With GGA-PBEsol, we obtain for Ti3Nb2C2N3 [I4/mmm, #139] an energy of formation of -1.28 eV per atom.

Calculations on Ta3V2S8 [C2/m, #12] with SCAN+rVV10 (remark: doubtful: it includes the strain energy of another functional's geometry) yield an energy of formation of -1.19 eV per atom.